* an N dangling bond (backed by two Si) near the interface of Si3N4 on GaN(1-100), 3.4 Å into the amorphous Si3N4 from interface 2: r²SCAN (remark: one site in one model; the glass itself may hold the carrier; the same calculation in HSE06 missed its lab check) transition level above valence band of GaN (0/-1) 1.75 eV